First-principles data

Q: What does PBE give for ordered In$_{0.5}$Ga$_{0.5}$Sb$_{0.5}$As$_{1.5}$ (P3m1)?
A: The lowest Γ-point phonon frequency excluding acoustic modes (imaginary reported as negative) is 43.23 cm^-1.

Q: What does rev-vdW-DF2 give for WS$_{3}$ (Pm$\bar{3}$m) ((111) biaxial strain, ε = -2.4%) (remark: doubtful)?
A: The lowest Γ-point phonon frequency excluding acoustic modes (imaginary reported as negative) is 62.34 cm^-1.

Task: estimate the PBE result for ordered In$_{0.25}$Al$_{0.75}$P$_{0.5}$As$_{0.5}$ (Pm) ((001) biaxial strain, ε = +1.6%).
Answer: lowest Γ-point phonon frequency excluding acoustic modes (imaginary reported as negative) 54.55 cm^-1

Task: estimate the r2SCAN result for Sc$_{4}$InAlN$_{6}$ (C2/m) (under uniaxial strain of +2% in the [001] direction, other dimensions fixed).
Answer: lowest Γ-point phonon frequency excluding acoustic modes (imaginary reported as negative) 133.2 cm^-1, average high-frequency dielectric constant 8.163 and orientationally averaged refractive index in the long-wavelength limit 2.857